With PET-OMAD-S (machine-learned potential), we obtain for rhombohedral CdMgZn2Ca2Ba in R3m an enthalpy of formation of -0.13 eV/atom.
With r²SCAN, we obtain for trigonal Sn6CuAu3Ni2 in P-31m a cell volume per atom of 19.9 Å³ per atom.